Task: estimate the result of a mean-field microkinetic model on rev-vdW-DF2 (worse than guessing on published processes) for a two-step thermal ALD recipe for Rh on Rh(211) (Rh(EtCp)(chd) → HCOOH) (doses: 10 Pa for 2 s then 100 Pa for 10 s, with 5 s purges, chd: 1,3-cyclohexadiene) (remark: this model missed its lab check; every site acts as a step edge in the model; the precursor already loosens a ligand as it lands; the model has no sink for the precursor's carbon, so any that stays limits growth; the precursor may go on decomposing, so the real window may end far lower; the film may be impure).
Answer: lowest temperature of the ALD window (scanned from 50 to 400 °C) 375 °C

Q: What does a mean-field microkinetic model on optB88-vdW//rev-vdW-DF2 (worse than guessing on published processes) give for the IrCp(cod)/H2O thermal ALD process for Ir on Ir(100) (doses: 10 Pa for 2 s then 100 Pa for 10 s, with 5 s purges, cod: 1,5-cyclooctadiene) (remark: this model missed its lab check; the model has no sink for the precursor's carbon, so any that stays limits growth)?
A: The lowest temperature of the ALD window (scanned from 50 to 400 °C) is 250 °C.